1. β-Si3N4 in P6_3/m, hexagonal, (V_N + B_Si) complex, N sublattice position coordinated by 3 Si atoms, mean separation 1.73 Å, total spin magnetization 1 μB (charge state +1), 0 μB (charge state 0): DFT-HSE06 (remark: one charge is never the lowest (negative U)) (+/0) thermodynamic transition level above the valence band edge 0.74 eV, (+/0) thermodynamic transition level below the conduction band edge 5.02 eV
2. perovskite PbSnO3, stress-free, space group R3c, pseudocubic axes a ≤ b ≤ c: DFT-PBEsol (remark: the same calculation in r2SCAN+rVV10 missed its lab check; the cell is polar, so this may be a frozen ferroelectric's response) soft-mode fraction of the ionic dielectric constant along b 0.26, relative weight of the soft mode in the phonon part of the permittivity (E ∥ c) 0.26
3. antipolar orthorhombic Pbca Hf0.5Zr0.5O2 with a strontium cation fraction of 3.12% and a compensating oxygen-vacancy concentration of 1.56% of O sites, polar-phase (001) in-plane lattice, ε_∥ = -3%, this phase in its lowest-energy epitaxial orientation, single quasirandom Zr16Hf15SrO63 supercell: HSE06 on r2SCAN+rVV10 geometries (remark: not checked against measurements) total energy relative to the ferroelectric orthorhombic (Pca2_1) film -85.4 meV per formula unit
4. an α-In2Se3-type monolayer of GaInS3 (S-Ga-S-In-S from the bottom), the polar form is the one with its fourfold metal below, in the reversed form with its fourfold metal above, on the polar form's lattice: DFT-PBEsol (remark: not checked against measurements) energy difference ΔE with respect to the polar phase 440.50 meV per 5-atom cell, vacuum-to-vacuum electrostatic potential step (top minus bottom) 1.287 V